Si2 Ti1 (Fddd), Co diffusing by the vacancy mechanism, from substitutional Co on the Si sublattice plus an Si vacancy, the most stable pair having Co on an Ti site, lattice parameters a < b < c | optB86b-vdW on r²SCAN geometries (remark: not checked against measurements; an upper bound; activation energies built on it missed their lab check) | migration energy along [1-10] 1.03 eV | upper-bound activation energy for migration in three dimensions 1.12 eV | peak energy of the highest impurity–vacancy exchange step, measured from the most strongly bound impurity–vacancy pair 0.84 eV
an O vacancy near the interface of SiO2 on Si3N4 (model 2), 4.2 Å into the amorphous SiO2 from interface 1, at a site bonded to 2 Si | DFT-HSE06 (remark: one site in one model) | net spin magnetic moment in charge state +2 0.00 μB | shortest Si–Si internuclear distance across the vacancy with defect charge q = +2 4.88 Å
Si₂O≡Si• centre near the interface of SiO2 on Si0.75Ge0.25(001) pseudomorphically strained to Si, 0.7 Å into the Si0.75Ge0.25 from interface 2, total charge 0, reaction: Si• + H2O → Si-OH + H | r²SCAN+rVV10 + transition-state theory with a kT/h prefactor (remark: one path at one site in one model; the bonds that change differ from those named; the released atom ends up bonded, not free; only one step of a longer route, starting from an intermediate; not checked against measurements) | base-10 logarithm of the reverse rate constant (s⁻¹) including zero-point energy at 125 °C 0.5 | base-10 logarithm of the reverse rate constant (s⁻¹) including zero-point energy at 400 °C 5.8
H/W(110) at a coverage of 7.1 atoms/nm², recoil ejection of WH from the surface, WH kicked as a unit along the outward surface normal, shared ligands included, bound by 10 W-W, 2 W-H and 2 H-W bonds, W 1.07 Å below the topmost atom, 0.85 nm² supercell, T = 0 K | r²SCAN molecular dynamics (remark: this method missed its lab check on differences between elements' cohesive energies; it probably has to squeeze past another atom) | threshold recoil energy (at which the W leaves as W) 10.9 eV
reactant adduct in the vapor-phase ligand-exchange step Rh(CH2CHCH2)(CO)2 + Ga(CH3)3 → Rh(CH3)(CO)2 + Ga(CH2CHCH2)(CH3)2, singlet spin state | ωB97X-D3(BJ) | d(Ga–C) for the bond formed by the reaction 3.43 Å | Mayer bond order of the Ga–C bond formed in the reaction 0.00
product complex of the gas-phase ligand exchange MoO2(acac)2 + BCl3 → MoO2(acac)Cl + BCl2OC(CH3)(CHC(CH3)(O)), singlet; acac: acetylacetonate | ωB97X-D3(BJ) | d(B–O) for the bond formed by the reaction 1.49 Å | Mayer bond order of the B–O bond formed in the reaction 1.83
Al3 Sc1 (Pm-3m), pair made of a H interstitial and a missing Sc atom (H_i–v_Sc), in a hole beside the vacant site | RPBE (remark: not checked against measurements) | E_f − E_f,min for H sites, Al-rich limit bounded by zero native defect formation energy 0.00 eV | E_f − E_f,min for H sites, Sc-rich limit bounded by zero native defect formation energy 2.11 eV | E_f − E_f,min for H sites at mid-range chemical potentials 0.99 eV
gas-phase reaction HfCpCl3 + Si(OH)(OSiH3)3 → Hf(OH)Cl3 + Si(OSiH3)3(cyclo[CHCHCHCHCH]), second reactant: a molecular model of a lone silanol; surface modeled: silica | ωB97X-D3(BJ) | r(Hf–C) of the reacting bond in the first reactant 2.47 Å | Mayer's bond order for the reacting hafnium-carbon bond in the first-listed reactant 1.82 | Hirshfeld partial charge on the Hf atom of the first reactant 0.56 e | internuclear distance of the reacting Si–O bond in the second reactant 1.63 Å | MBO of the reacting Si–O bond in reactant 2 1.34 | Si Hirshfeld charge (reaction site, second reactant) 0.61 e
alpha-cristobalite SiO2 (101) surface carrying 4.9 × 10¹⁴ single silanols/cm², band of the umbrella of CH3 bonded to Al (2 modes per cell) at the reacting site after the step Hf-O-H* + AlMe3 → Hf-O-AlMe2* + CH4 (earlier: HfCl4 binds at O-H and loses Cl as HCl, then H2O replaces the grafted group's Cl with OH, releasing HCl (three times)), lateral cell size 1.6 nm² | r²SCAN+rVV10 (remark: such values missed their lab check in r2SCAN+rVV10; the product may have lower forms) | intensity-weighted mean harmonic frequency 1194 cm^-1 | harmonic wavenumber with deuterium substituted for hydrogen 936 cm^-1
Al0.67Sc0.33N in the NaCl (B1) structure containing 8.33% zinc and 8.33% titanium on the metal sites, cell and ions relaxed to zero stress, single Al24Sc16Ti4Zn4N48 SQS cell | HSE06 on r²SCAN+rVV10 geometries (remark: this method missed its lab check) | calculated band-gap energy (counting any defect levels) 1.1 eV
Ga1 P1, pair made of Zn replacing Ga and a missing P atom (Zn_Ga–v_P), charge +1, spin 1/2, about C3v symmetry, nucleus: P with 4 Ga at 2.36 Å, 5.79 Å from the atom with the most spin, mean of 6 alike | r²SCAN on HSE06 geometries (remark: this charge is never the stable one; the isotropic part lacks core polarization) | A_iso(³¹P) 17.1 MHz | dipolar ³¹P hyperfine coupling T (A∥ = A_iso + 2T) 1.47 MHz
near-interface In vacancy in Al2O3/In0.5Ga0.5As(110), 2.6 Å deep in In0.5Ga0.5As at the lower interface 2, In0.5Ga0.5As(110)/Al2O3, 4 As neighbours | DFT-HSE06 (remark: one site in one model; the carrier is trapped on other atoms nearby; the defect moves or rebonds away from this site; this method missed its lab check) | a_iso (69Ga, atom with the most spin, q = -2) 1174.8 MHz
Dy2O3 (Ia-3), Fe on Dy's site, on the 8a site with 6 O neighbours at a mean 2.28 Å | DD-RSH-CAM (remark: this charge state isn't settled) | shortest Fe–O bond length, q = -1 2.21 Å | Fe displacement from the ideal lattice site, charge state -1 0.03 Å
Hf1 O4 Si1 (I4_1/amd), Ni replacing Hf (Ni_Hf), total magnetization (μB): 2 for q = -2, 1 for q = -3 | r²SCAN + one-dimensional multiphonon theory with HSE06 coupling (remark: the carrier changes its orbital on the way; a real capture probably passes through an excited state; from an extrapolated curve; the repulsion is overstated; such values missed their lab check badly, and real capture can be far faster) | direct NMP electron capture cross section, 300 K, charge state -2 2e-24 cm²
monoclinic Ga2O3, pair made of Al replacing Ga and Al replacing Ga (Al_Ga–Al_Ga), charge 0, on the Ga site with 6 O at 1.94 to 2.08 Å, atom: Al with 6 O at 1.88 to 2.01 Å, part of the defect | HSE06 ΔSCF on r²SCAN geometries (remark: such values missed their lab check, which had only other elements) | Al 2p core-level binding energy shift relative to substitutional Al on the Ga site in charge state 0 0.02 eV
vapor-phase SiF2 insertion into a bond of MoI4 producing Mo(SiF2I)I3 | PBE0-D3(BJ)//ωB97X-D3(BJ) (remark: the same calculation in ωB97M-V missed its lab check on transition metals' reaction enthalpies) | enthalpy change from reactants to products at 298 K -132.1 kJ mol⁻¹